Ru-Rh-Ni-Al compound Ru2Rh2NiAl5, (110) slab, about 8 Å thick, with Ir for the outermost Ru
functional: HSE06
calculated bandgap: 0.00 eV

Ba2PN3 (Cmcm), (110) surface, 16.4 Å film
functional: r2SCAN
E_vac − E_CBM: 1.28 eV

lanthanum copper gallium germanide (LaCu2GaGe) (P4/nmm, No. 129), (100)-oriented surface, 8.4 Å film
functional: LDA
work function: 4.18 eV

beryllium aluminum telluride (BeAl2Te4) (I-4, No. 82), neutral Xe interstitial defect, 35-atom cell
functional: DSH
calculated max. energy gap near E_F: 1.683 eV
calculated energy gap between occupied and unoccupied states: 1.683 eV

InSbO3 (R3m, No. 160), (11-20)-oriented surface, 5.9 Å film
functional: HSE06
remark: doubtful: the cells may differ in a second way, such as a distortion that only some of them made, so their differences needn't come from the stated change
calculated bandgap: 4.10 eV

WMoSe3Te (P-3m1, No. 164), Sb on the Te site, 1 in 8
functional: r2SCAN+D3(BJ)
remark: doubtful: the moment doesn't fit the electron count, so bands are partly filled on this k-mesh
calculated max. energy gap near E_F: 0.645 eV
calculated energy gap between occupied and unoccupied states: 0.000 eV

HfGa2-type TiAl2, vanadium on the Ti site, 1 in 8
functional: HSE06
electronic density of states near the Fermi level (within about 0.4 eV): 0.360 states/eV per atom

La6CN2 (P-1), (110) surface, 6.2 Å film
functional: HISS
electronic density of states near the Fermi level (within about 0.2 eV): 0.800 states/eV per atom

Cr4AlB6 (Cmmm), Ge substituting for Al, 1 in 4
functional: HISS
electronic density of states near the Fermi level (within about 0.4 eV): 0.224 states/eV per atom

aluminum telluride (AlTe) (C2/m, No. 12)
functional: rev-vdW-DF2
calculated direct band gap: 1.601 eV

lutetium platinum arsenide (LuPtAs) (P63/mmc, No. 194), Si on the As site, 25% Si
functional: HSE06
electronic density of states near the Fermi level (within about 0.4 eV): 0.279 states/eV per atom

Pd-Zn-Al compound Pd3Zn2Al2 (R-3m, No. 166), (0001)-oriented surface, 13.6 Å film
functional: r2SCAN
surface formation energy: 1.24 J/m²

MoSi3C4 (P1, No. 1), neutral C vacancy (site 2 of 4), 32-atom cell
functional: AM05
remark: doubtful: the cells may differ in a second way, such as a distortion that only some of them made, so their differences needn't come from the stated change
electronic density of states near the Fermi level (within about 0.4 eV): 0.291 states/eV per atom

Cd2PbGeP4 (I-4, No. 82)
functional: MS-PBEl
calculated bandgap: 0.36 eV

scandium aluminum oxide (Sc3AlO6) (Cmc21, No. 36)
functional: DD-r2SCANH
calculated max. energy gap near E_F: 7.083 eV
calculated energy gap between occupied and unoccupied states: 7.083 eV

Hf6VCN6 (I4/mmm), F substituting for N (site 1 of 3), 8.33% F
functional: r2SCAN
electronic density of states near the Fermi level (within about 0.4 eV): 0.359 states/eV per atom

LaPt2B2C (I4/mmm, No. 139), (100)-oriented surface, 9.6 Å film
functional: HSE06
remark: doubtful: it includes the strain energy of another functional's geometry
surface formation energy: 1.83 J/m²

Ba3Ti2MnO9 (P-3m1), neutral Ti vacancy, 30-atom cell
functional: EV93
remark: doubtful: the moment doesn't fit the electron count, so bands are partly filled on this k-mesh
cell spin magnetic moment: 6.105 μ_B
maximum local spin moment: 2.624 μ_B

β1-Cu3Al (Fm-3m), Li substituting for Al, 1 in 8
functional: PBEsol
remark: doubtful
substitution energy E_sub: 0.57 eV

Pt2Pd9Cu (P4/mmm)
functional: PET-MAD-S 1.6 (machine-learned potential)
elastic tensor component C44: 68.46 GPa
VRH Poisson's ratio: 0.378

Ti-Al compound TiAl12 (Im-3, No. 204)
functional: PET-OMat-S (machine-learned potential)
formation enthalpy: -0.09 eV per atom

Y-Zn-Ga compound Y3Zn2Ga (P4/mmm, No. 123), (110)-oriented surface, 5.0 Å film
functional: HSE06
remark: doubtful: it includes the strain energy of another functional's geometry
surface formation energy: 1.16 J/m²

EuHBr (P4/nmm, No. 129), (100)-oriented surface, 8.1 Å film
functional: HSE06
ionisation energy: 3.86 eV

beryllium cadmium gallium selenide (Be2Cd5GaSe8) (I222, No. 23), far pair
functional: r2SCAN
shortest Ga–Ga distance: 5.908 Å

Cd8SeSTe6 (Pm, No. 6)
functional: PBEsol
E_mix (ref. Cd4STe3 and Cd4SeTe3, both R3m): -0.412 meV per atom

calcium cobalt manganese germanide (CaCoMnGe2) (I-4m2, No. 119)
functional: PBEsol
electronic density of states near the Fermi level (within about 0.4 eV): 0.605 states/eV per atom
spin polarization around the Fermi energy: -23.17 %
maximum local spin moment: 2.399 μ_B

NbWGeSi3 (P4mm, No. 99), neutral Si-on-Nb antisite defect, 24-atom cell
functional: LDA
electronic density of states near the Fermi level (within about 0.4 eV): 0.331 states/eV per atom

Ca2GaGeAs (P21/m, No. 11), (010)-oriented surface, 4.1 Å film
functional: LDA
calculated direct band gap: 0.458 eV

sodium zirconium chloride (Na2ZrCl6) (R-3, No. 148), two-dimensional crystal, 2 layers
functional: rVV10
calculated bandgap: 3.66 eV

Ba-Ca-La-Cu compound BaCa2LaCu (P4/mmm, No. 123), neutral La interstitial, 30-atom cell
functional: PBEsol
maximum host-atom displacement Δr_max: 2.011 Å

Hf-Ta-Ag compound HfTaAg (P4/nmm, No. 129), Zr on the Ta site, 1 in 8
functional: HSE06
substitution energy E_sub: 0.32 eV

D022 TiAl3 (I4/mmm), Sc substituting for Al (site 1 of 2), 1 in 27
functional: r2SCAN+SOC
electronic density of states near the Fermi level (within about 0.4 eV): 0.473 states/eV per atom